First-principles data

compound & space group & system & method & remark & result \\
\hline
an O vacancy in amorphous In-Ga-Zn oxide (In:Ga:Zn = 4:2:3) & - & 168-atom sample no. 3 & r²SCAN + transition-state theory & a learned potential made the glass; not checked against measurements; corrected for the glass's own relaxation & activation energy of the defect's diffusivity (charge +2, 100 to 400 °C) 1.45 eV; log10 of the diffusivity's Arrhenius prefactor in cm²/s (charge +2, 100 to 400 °C) -0.1 \\
Ru (0001), bare & - & reaction H2 → H* + H*, surface cell area 1.01 nm², p = 10 Pa & transition-state theory on optB88-vdW//r²SCAN+rVV10 & r2SCAN+rVV10 missed its lab check on barriers; assumes that the H is carried off; the adsorbed molecule has a nearly broken bond & log10 of the net rate per site in s⁻¹, ignoring competing reactions (150 °C) 5.3; log10 of the net rate per site in s⁻¹, ignoring competing reactions (250 °C) 5.2; log10 of the net rate per site in s⁻¹, ignoring competing reactions (350 °C) 5.2; log10 of the net rate per site in s⁻¹, ignoring competing reactions (450 °C) 5.1 \\
one Co atom adsorbed on freestanding graphene with an SW defect & - & relaxed adsorption geometry & r²SCAN+rVV10 & this method missed its lab check & distance from the sheet's mid-plane 1.49 Å \\
a 3-layer stack of BN in Ab Bc Ab stacking & - & sites lettered from the bottom, anions in capitals & r²SCAN+rVV10 & not checked against measurements & mean electrostatic potential at layer 2's atoms minus layer 1's (from the bottom) 136.0 mV; electron transfer upward from layer 1 to layer 2 -3.26 ×10¹² cm⁻²; mean electrostatic potential at layer 3's atoms minus layer 2's (from the bottom) -136.0 mV; electron transfer upward from layer 2 to layer 3 3.26 ×10¹² cm⁻² \\
ZnInGaO$_4$ (IGZO) & R3m & substitutional Fe impurity at the In site, ordered structure, charge state +2, 3 unpaired electrons & r²SCAN & - & distance from Fe to O (the 3 nearest O) 1.90 Å; stretching force constant between Fe and O (the 3 nearest O) 4.2 eV/Å²; distance from Fe to O (the 4th to 6th nearest O) 1.95 Å; stretching force constant between Fe and O (the 4th to 6th nearest O) 2.6 eV/Å² \\
GaN(0001), with OH on three in four of the top Ga atoms and H2O on the rest & - & band of the O-H stretch of hydrogen-bonded OH2 bonded to Ga (the 5th highest in wavenumber of 5 such; one mode per cell), 1.0 nm² cell & rev-vdW-DF2 & the slab has an unscreened polarization field & harmonic wavenumber 2560 cm-1 \\
N absorbed interstitially just under the Al-terminated RuAl(100) surface & - & 1.4 N/nm², most stable site at a depth of 2.15–4.3 Å & RPBE on rescaled rev-vdW-DF2 geometries & the same calculation in rev-vdW-DF2 missed its lab check on pure metals & absorption energy (N taken from gaseous NH3 minus 3/2 H2, negative if exothermic) 1.86 eV; energy relative to N on the surface 1.22 eV \\
gaseous Ni(CH3N(CH3)CH2CHN(CH3)CH3)Cl2 & - & - & ωB97X-D3(BJ) & spin-contaminated & dipole moment 7.64 D \\
free pair of neutral palladium and bismuth atoms & - & most stable electronic state found within the spin-unrestricted approach & scalar-relativistic MP2 & unlike r2SCAN's & net number of unpaired spins (1.6 Å apart) 1; net number of unpaired spins (2.2 Å apart) 3 \\
Lu-doped polar orthorhombic Hf$_{0.5}$Zr$_{0.5}$O$_2$ (Pca2₁) with Lu on 18.8% of cation sites and charge-compensating vacancies on 4.69% of O sites & - & 0 GPa, Hf$_{13}$Zr$_{13}$Lu$_6$O$_{61}$ quasirandom supercell, single configuration, single domain, 1-axis on the long axis, 3-axis on the polarization vector as defined from cubic fluorite & PBEsol & not checked against measurements; the polar phase is strongly distorted & piezoelectric constant d33 -1.0 pm/V; piezoelectric constant d31 1.5 pm/V; piezoelectric constant d32 -1.7 pm/V; piezoelectric constant d15 3.3 pm/V; piezoelectric constant d24 12.4 pm/V; piezoelectric constant d33,f of a clamped film (along c) -1.11 pm/V \\
gas-phase dissociative ionization e⁻ + MoO2Cl(NEtMe) → MoO2(NEtMe)⁺ + Cl + 2 e⁻ & - & - & ωB97M-V//ωB97X-D3(BJ) & not checked against measurements & thermochemical threshold energy at 0 K 12.28 eV \\
B2 RuZr & - & DFT-r2SCAN optimised crystal structure & r²SCAN + Boltzmann transport with a constant relaxation time & this method missed its lab check on Hall coefficients for a constant mean free path & ordinary weak-field Hall coefficient at 295 K (negative if electron-like) 3.42 ×10⁻¹⁰ m³/C \\
first intermediate in the aqueous cleavage of the Si-N bond of Si(NH2)3-NHSiH3 (a cluster model of silicon nitride) by F⁻ & - & 3 further explicit waters, etchant at 1 mol/L, associative path; at this point: adduct & B3LYP-D4/C-PCM & - & Si-N distance (bond to the leaving group) 1.762 Å; Si-F distance (new bond) 1.811 Å; angle between the new bond and the bond to the leaving group 86 degrees \\
H$_2$O adsorbate on Si(111) with a complete Si–Cl termination layer & - & associative (non-dissociative) adsorption at 0.87 nm⁻² & RPA+rSE@PBEsol//r²SCAN+rVV10 & not checked against measurements & adsorption energy (negative if bound) -0.14 eV \\
unimolecular decomposition of AlCl(NCO)(g) to Al(NCO)(g) and Cl(g) & - & - & ωB97M-V//ωB97X-D3(BJ) & not checked against measurements & bond dissociation energy at 0 K 2.90 eV \\
anatase-type TiO$_2$ with Ti-site co-doping by 1 Ga and 1 P per 16 formula units & - & most stable of the configurations tested, unstressed, P1 space group & r²SCAN+rVV10 & not checked against measurements & effective coordination number of Ga 4.8; largest displacement of Ga from its ideal site 0.32 Å; mean bond length of P 1.550 Å; shortest bond of P 1.521 Å; effective coordination number of P 4; largest displacement of P from its ideal site 0.48 Å \\
H loss from CH$_3$C* to give CH$_2$C* and H* on the Si-terminated (210) facet of HfSi (axis convention b < c < a) & - & - & rev-vdW-DF2 & - & C-H distance in the transition state (breaking bond) 1.65 Å; magnitude of the transition state's imaginary frequency (rigid slab) 1003 cm-1; net Bader charge on the adsorbate in the transition state -1.71 e; zero-point correction to the forward barrier -0.14 eV \\
surface reaction Si$_2$H$_6$_ads → SiH$_3$SiH$_2$_ads + H_ads on Mo(110) with 1.7 × 10¹⁴ cm⁻² of preadsorbed (CH$_3$)$_3$CN & - & in-plane cell area 1.75 nm² & harmonic transition-state theory on r²SCAN+rVV10//rev-vdW-DF2 & the same calculation in rev-vdW-DF2 missed its lab check on clean surfaces' barriers; an adsorbed state may be short-lived; only a state on top of the layer, and a chemisorbed one may have been missed; it may split as it lands; the saddle is mainly another motion than the bond's breaking & log10 of the forward rate constant in s⁻¹ (200 °C) 11.7; log10 of the forward rate constant in s⁻¹ (300 °C) 11.7; log10 of the forward rate constant in s⁻¹ (400 °C) 11.6 \\
baddeleyite-type hafnium(IV) oxide & - & In-H pair (In$_\text{Hf}$–H$_\text{i}$), charge 0, atom: In with 7 O at 2.09 to 2.38 Å, part of the defect & PBEsol ΔSCF on r²SCAN geometries & such values missed their lab check, which had only other elements & core-level In 3d binding-energy shift (relative to In on Hf's site at charge -1) 0.37 eV \\
alpha-Al2O3 & R-3c & C on Al's site next to Si on Al's site, charge 0, C3 symmetry & r²SCAN & - & mean distance from C to 3 O neighbours (for the defect's C) 1.505 Å; mean distance from Si to 3 O neighbours (for the defect's Si) 1.758 Å; net spin moment 0 μB \\
gaseous Mn(OAc) & - & name: (acetato)manganese & ωB97M-V//ωB97X-D3(BJ) & not checked against measurements & vertical ionization energy 7.18 eV; adiabatic ionization energy 6.94 eV; vertical electron affinity 0.80 eV; adiabatic electron affinity 0.90 eV; anion vertical detachment energy 1.32 eV \\
a parallel bilayer of WS2 midway between AbA BcB and AbA CaC stacking & - & under a vertical pressure of 1 GPa, sites lettered from the bottom, anions in capitals & rev-vdW-DF2 & not checked against measurements; sensitive to the choice of valence shells & energy (enthalpy) relative to AbA BcB stacking 21.31 meV per unit cell; interlayer spacing between the facing atomic planes 3.048 Å \\
free pair of neutral aluminum and iodine atoms & - & energies in the center-of-mass system, collision at zero impact parameter, lowest state found & scalar-relativistic MP2 & not checked against measurements & distance of closest approach (at 3000 eV) 0.3684 Å \\
polar o-ZrO$_2$ with 6.25% of the cations replaced by Ge & - & (111) film, in-plane biaxial strain -1%, a single quasi-random Zr$_{30}$Ge$_2$O$_{64}$ configuration & r²SCAN+rVV10 & - & mean Bader charge of Ge 2.52 e; mean Bader charge of Zr 2.69 e; mean Bader charge of O -1.34 e \\
amorphous In-Ga-Zn oxide (In:Ga:Zn = 4:1:1) & - & In atom (bonded to 5 O at 2.05 to 2.23 Å), defect-free, quenched sample 3 & r²SCAN with semicore states & such values missed their lab check, which had only other elements; a learned potential made the glass; the sign means little, as η is near 1 & quadrupole coupling C_Q of ¹¹⁵In 234 MHz \\
free pair of neutral bromine and lanthanum atoms & - & lowest electronic state found, relative to the separated-atom limit & scalar-relativistic CCSD(T) & not checked against measurements; less sure, as one determinant describes the pair poorly & interaction energy (1.4 Å apart) 54.89 eV \\
MoOCl$_4$-adsorbed α-cristobalite SiO$_2$ (101) surface, 4.9 single silanol groups/nm² & - & associative (non-dissociative) adsorption at 0.61 nm⁻² & rev-vdW-DF2//r²SCAN+rVV10 & the same calculation in r2SCAN+rVV10 missed its lab check & adsorption energy (negative if bound) -0.76 eV \\
solid phase of Cr(CO)$_6$ & - & crystalline molecular solid, Pnma symmetry, primitive-cell Z = 4 & PBE0-D4//rev-vdW-DF2 & the same calculation in rev-vdW-DF2 missed its lab check on differences between like compounds & static sublimation energy (no vibrations) 74.7 kJ/mol; sublimation enthalpy at 298 K 69.9 kJ/mol; D4 dispersion part of the static sublimation energy 76.6 kJ/mol \\
Ga$_2$O$_3$ (amorphous) & - & O atom (neighbours Ga at 1.86 Å (which has 5 O), Ga at 1.90 Å (5 O), Ga at 1.91 Å (4 O)), quenched, defect-free, sample ID 1, 1 eV broadening applied, energy calibrant: measured ZnO peak & r²SCAN with half a core hole & such values missed their lab check; a learned potential made the glass & onset of the O K-edge absorption (where the cross-section reaches 0.25 Mb) 533.02 eV; centroid of the O K-edge absorption (over 528 to 548 eV) 539.70 eV; peak energy of the O K-edge absorption (1st of 3 peaks) 534.8 eV; peak energy of the O K-edge absorption (2nd of 3 peaks) 537.9 eV; peak energy of the O K-edge absorption (3rd of 3 peaks) 542.6 eV \\
gaseous SCl & - & name: sulfur monochloride & ωB97M-V//ωB97X-D3(BJ) & - & S 3p share of the extra electron's orbital in the relaxed anion 87 %; Cl 3p share of the extra electron's orbital in the relaxed anion 12 %; root-mean-square radius of the extra electron's orbital in the relaxed anion 1.5 Å \\
dissociation of adsorbed SiHCl$_3$ into adsorbed SiHCl$_2$ and adsorbed Cl on the Si-terminated (021) surface of C49-TiSi$_2$ (indexed with a < c < b) & - & - & RPBE//rev-vdW-DF2 & a lower path, on which other bonds change too, may exist; the saddle is mainly another motion than the bond's breaking; further bonds break past the saddle & energy of the transition state relative to the gas-phase reactant 1.04 eV \\
an O vacancy in a stack of amorphous Al2O3 between Mo(110) electrodes & - & 5.7 Å from the electrode's outer plane at interface 2, in the amorphous Al2O3, at a site bonded to 2 Al, 8.9×10¹³ per cm² & HSE06 & one site in one model; includes a wider rearrangement of the stack; not checked against measurements & formation energy at the electrode's Fermi level (against O2 molecules) 5.58 eV; scavenging energy to move this site's O into the electrode (negative if favourable) (between the electrode's inner atoms) 5.18 eV; energy to move this site's O to the nearer interface (negative if favourable) 1.86 eV \\